Al3Li (P6_3/mmc) was studied in DFT (r2SCAN), where its ρ equals 2.28 g/cc, its energy relative to competing phases equals 39 meV atom⁻¹, its atomisation energy per atom equals 3.15 eV/atom and its DOS(EF) equals 0.32 per eV per atom.

Bi12NiGa11O48 (Cmmm) was studied in hybrid DFT (HSE06), where its ρ equals 8.15 g/cc.

Ga3ZnHgAs3Se2 (Cm) was studied in DFT (r2SCAN), where its ρ equals 5.96 g/cc, its energy relative to competing phases equals 21 meV atom⁻¹ and its atomisation energy per atom equals 2.90 eV/atom.

Within DFT (r2SCAN), Nb4ZrO8 (P-6m2) is found to have a ρ of 6.11 g/cc, an energy relative to competing phases of 64 meV atom⁻¹ and an atomisation energy per atom of 6.94 eV/atom.

Within DFT (r2SCAN), Os2SmSi2 (I4/mmm) is found to have a ρ of 11.43 g/cc, an energy relative to competing phases of -111 meV atom⁻¹ and a DOS(EF) of 0.49 per eV per atom.

Within DFT (r2SCAN), W8Fe2Al (I4/mmm) is found to have a ρ of 16.12 g/cc, an energy relative to competing phases of 71 meV atom⁻¹, an atomisation energy per atom of 6.96 eV/atom and a DOS(EF) of 0.28 per eV per atom.

Within DFT (r2SCAN), W2N3 (P6322) is found to have a ρ of 12.62 g/cc, an atomisation energy per atom of 6.62 eV/atom and a DOS(EF) of 0.027 per eV per atom.

Within DFT (r2SCAN), Th3Te (P4/nmm) is found to have a ρ of 10.65 g/cc, an energy relative to competing phases of 170 meV atom⁻¹, an atomisation energy per atom of 5.47 eV/atom and a DOS(EF) of 1.29 per eV per atom.